Formula & Symmetry & Functional & Average volume per atom [Å³/atom] \\
\hline
Cu$_2$GeSSe$_2$ & Imm2 & PET-MAD-S 1.6 (machine-learned potential) & 20.5 \\
AgPt$_2$Hf & P4/mmm & r2SCAN+SOC & 16.9 \\